DFT results

Crystal & System & Functional & Remark & Result \\
\hline
pristine (110) surface of rutile SnO$_2$ & ordered monolayer of the sulfonic acid C10H5F17O3S (R-SO3H → RSO3* + H*, R = 1H,1H,2H,2H-perfluorodecyl, H* on a surface anion), molecules packed at 1.86 per nm², 2 to a cell & BEEF-vdW on rev-vdW-DF2 geometries & this kind of calculation missed its lab check; sensitive to the slab's thickness; such changes were mostly too negative & coating-induced work function change Δφ from the vacuum level shift under flat-band conditions -0.71 eV \\
clean RuAl(110) surface & ordered monolayer of the amine C10H6F17N (R-NH2 → RNH2*, R = 1H,1H,2H,2H-perfluorodecyl), molecules packed at 2.28 per nm², 2 to a cell & optB88-vdW on rev-vdW-DF2 geometries & this kind of calculation missed its lab check; r2SCAN+rVV10's magnetism here may be an artefact; such changes were mostly too negative; noisy by about 0.05 eV & ΔΦ -0.94 eV \\
clean GaN(10$\bar{1}$0) surface & ordered monolayer of the thiol C11H25NS (R-SH → RS* + H*, R = 11-aminoundecyl, H* on a surface anion), molecules packed at 3.04 per nm², 1 to a cell & optB88-vdW on rev-vdW-DF2 geometries & this kind of calculation missed its lab check; such changes were mostly too negative & coating-induced work function change Δφ from the vacuum level shift under flat-band conditions -0.98 eV \\
(111) face of bare platinum & ordered monolayer of the carboxylic acid C7H5F9O2 (R-COOH → RCOO* + ½ H2, R = 1H,1H,2H,2H-perfluorohexyl), molecules packed at 3 per nm², 1 to a cell & BEEF-vdW on rev-vdW-DF2 geometries & this kind of calculation missed its lab check; such changes were mostly too negative & ΔΦ 0.08 eV \\